{"compound": "CrTi3C2N2", "space_group": "P4mm", "method": "DFT-PBEsol", "unit-cell edge length a [angstrom]": 2.986, "c [angstrom]": 8.399}